DFT results

r2SCAN+rVV10 predicts that an isolated slab with 5 metal-atom layers built from bulk Fm-3m ZrO2 in the (111) orientation (H2O uptake: 2 per 45 Å² per face) (remark: not checked against measurements; the film left that phase as it relaxed, and what it became depends on the search) has an excess stress per face along the cell's 7.18 Å edge (positive if tensile) of 3.26 N/m, an excess stress per face perpendicular to the cell's 7.18 Å edge (positive if tensile) of 2.42 N/m and a magnitude of the shear excess stress per face along the cell's 7.18 Å edge of 0.00 N/m.